Calculated properties

Calculations on bismuth manganese scandium oxide (Bi₄Mn₃ScO₁₂) [C2] with r2SCAN yield a V/N of 13 Å3/atom.

Calculations on ZrAg2 [I4/mmm] with r2SCAN yield a V/N of 19 Å3/atom.

Calculations on yttrium silver telluride (YAgTe₂) [P-42₁m] with r2SCANh yield a V/N of 30 Å3/atom.

With r2SCAN+rVV10, we obtain for copper mercury gallium telluride (CuHg₂GaTe₄) [I-42m] a V/N of 31 Å3/atom.

Calculations on half-Heusler CoMnTe with r2SCAN yield a V/N of 17 Å3/atom.

With r2SCAN, we obtain for ordered Mg₀.₇₅Zn₀.₂₅Se [P-43m] a V/N of 25 Å3/atom.

Calculations on lanthanum nickel boride (LaNi₂B₂) [I4/mmm] with r2SCAN yield a V/N of 13 Å3/atom.

Calculations on cobalt silicide (Co₂Si₃) [P-4c2] with r2SCAN yield a V/N of 12 Å3/atom.